Computed values

Ge2TeS3 (C2) | PBEsol | effective mass of electrons: 0.53 m₀